Calculated properties

## Ga3Te2S (Cm)
HSE06 results
band gap of a free layer in HSE06: 2.63 eV

## PbBi₂O₄ (P1)
HSE06 results
band gap of a free layer in HSE06: 2.67 eV

## WMoTe₄ (Pmmn)
the single-layer tool (HSE06, on r²SCAN+rVV10's structure) results
band gap of a free layer in HSE06: 1.48 eV

## GaAl(NH₃)Se₃ (P2₁)
HSE06 results
band gap of a free layer in HSE06: 1.98 eV

## AlSi₁₂C₁₂NH (P3̄m1)
the single-layer tool (HSE06, on r²SCAN+rVV10's structure) results
band gap of a free layer in HSE06: 0.97 eV

## Sr2Pb4(OH)2S5 (R-3m)
the single-layer tool (HSE06, on r²SCAN+rVV10's structure) results
band gap of a free layer in HSE06: 1.09 eV

## Si7C7H (P-3m1)
the single-layer tool (HSE06, on r²SCAN+rVV10's structure) results
band gap of a free layer in HSE06: 2.70 eV

## CaBiGe(OH)Se₃ (C2/m)
the single-layer tool (HSE06, on r²SCAN+rVV10's structure) results
band gap of a free layer in HSE06: 0.83 eV